Computed values

LDA predicts that the (010) face of monoclinic InGaBP₃ (Cm, monoclinic) (t_film = 9.1 Å) has a calculated smallest direct gap of 1.023 eV.